DFT results

wurtzite BeO, substitutional indium impurity at the beryllium site (InBe), defect charge of +1 by PBEsol (partly with r2SCAN force constants) + T-matrix (remark: not checked against measurements; the defect's scattering is probably a little low; a charged defect's resonance can depend on the cell's size; from a small supercell, whose images affect the defect strongly) -> minimum resonant phonon-scattering frequency, sharp or broad, from the phase shifts δ(ω) 3.5 THz
periclase (MgO), O vacancy, defect charge of +2 by r2SCAN + T-matrix (remark: not checked against measurements; the defect's scattering is probably a little low; a charged defect's resonance can depend on the cell's size; a lower structure may have been missed; this charge state may not be the stable one) -> minimum resonant phonon-scattering frequency, sharp or broad, from the phase shifts δ(ω) 9.9 THz
beta-SiC, substitutional hydrogen impurity at the carbon site (HC), +1 charge state, H relaxes to an interstitial-like position next to the vacated site by PBEsol (partly with r2SCAN force constants) + T-matrix (remark: not checked against measurements; the defect's scattering is probably a little low; a charged defect's resonance can depend on the cell's size; from a small supercell, whose images affect the defect strongly) -> minimum resonant phonon-scattering frequency, sharp or broad, from the phase shifts δ(ω) 4.6 THz
diamond cubic Si (Fd3̄m), chromium at an interstitial site (Crᵢ), q = +1, 5 unpaired spins by HSE06 (partly with r2SCAN force constants) + T-matrix (remark: not checked against measurements; leaves out scattering by the defect's spin or reorientation) -> minimum resonant phonon-scattering frequency, sharp or broad, from the phase shifts δ(ω) 6.8 THz
cassiterite (SnO₂), substitutional arsenic impurity at the oxygen site (AsO), +5 charge state, As relaxes to an interstitial-like position next to the vacated site by r2SCAN + T-matrix (remark: not checked against measurements; the defect's scattering is probably a little low; a charged defect's resonance can depend on the cell's size; its structure depends on the supercell's size) -> minimum resonant phonon-scattering frequency, sharp or broad, from the phase shifts δ(ω) 2.1 THz
zinc-blende InAs (F4̄3m), substitutional nickel impurity at the indium site (NiIn), uncharged, 3 unpaired e⁻ by PBEsol (partly with r2SCAN force constants) + T-matrix (remark: not checked against measurements; leaves out scattering by the defect's spin or reorientation; the change in the bonds probably reaches beyond the atoms calculated; from a small supercell, whose images affect the defect strongly; the host's gap nearly or wholly closes in this functional; sensitive to a small gap between the defect's levels) -> minimum resonant phonon-scattering frequency, sharp or broad, from the phase shifts δ(ω) 2.1 THz
zinc-blende GaSb (F4̄3m), substitutional boron impurity at the antimony site (BSb), defect charge of -2 by r2SCAN + T-matrix (remark: not checked against measurements; the defect's scattering is probably a little low; a charged defect's resonance can depend on the cell's size) -> minimum resonant phonon-scattering frequency, sharp or broad, from the phase shifts δ(ω) 2.8 THz
cubic BAs (F4̄3m), phosphorus at an interstitial site (Pᵢ), defect charge of +1 by HSE06 (partly with r2SCAN force constants) + T-matrix (remark: not checked against measurements; from a small supercell, whose images affect the defect strongly) -> minimum resonant phonon-scattering frequency, sharp or broad, from the phase shifts δ(ω) 2.0 THz